## the reaction C2H5* → CH3* + CH2* on Si-terminated C54-TiSi2(111)
harmonic transition-state theory on optB88-vdW//rev-vdW-DF2 results
remark: the same calculation in rev-vdW-DF2 missed its lab check on barriers
log10 kf(200 °C) in s⁻¹: -6.3
log10 kf(300 °C) in s⁻¹: -2.8
log10 kf(400 °C) in s⁻¹: -0.4
log10 of the site-normalized backward rate constant in s⁻¹ at unit coverages, 300 °C: -0.5

## the gas-phase reaction AuMe(C2H4) → AuMe + C2H4
a collision-limit estimate on ωB97M(2)//PBE0-D3(BJ) results
remark: not checked against measurements
upper bound on log10(k∞/s⁻¹) at 200 °C: 3.5
upper bound on log10(k∞/s⁻¹) at 300 °C: 5.8
upper bound on log10(k∞/s⁻¹) at 400 °C: 7.4

## Langmuir–Hinshelwood reaction between Al(CH3CH(CH2)CH3)2* and TiF4* giving Al(CH3CH(CH2)CH3)2F* and TiF3* on an Al-terminated γ-TiAl(110) slab
harmonic transition-state theory on RPBE//rev-vdW-DF2 results
remark: no saddle was found on the path
log10(kf/s⁻¹) at 200 °C, per site at unit coverages: 7.7
log10(kf/s⁻¹) at 300 °C, per site at unit coverages: 8.8
log10(kf/s⁻¹) at 400 °C, per site at unit coverages: 9.5

## amorphous SiO2 with 4.1 OH per nm², isopropoxodimethylaluminium adsorbed on a full inhibitor layer of (dimethylamino)trimethylsilane (bound by SiMe3(NMe2) + H* → SiC3H9* + C2H7N; 2.8 per nm²), less one molecule per cell,, 1.45 nm² cell
r2SCAN+rVV10 results
remark: not checked against measurements; one patch of a glass that a learned potential made; the slab has a lower form
ΔE_ads for the molecularly adsorbed state (negative = stable): -1.11 eV